We ran r2SCAN+rVV10 on a single Os atom adsorbed on clean InAs(110) and found that its nearest-neighbor As distance at the saddle point of the minimum-barrier hop is 2.29 Å, its saddle-point height over the outermost atom of the clean surface, lowest-energy hopping path is 1.15 Å, its Bader charge at the transition state of the lowest-barrier hop is -0.24 e and its magnitude of the adatom's Hirshfeld spin moment at the transition state of the lowest-barrier hop is 1.93 Bohr magnetons.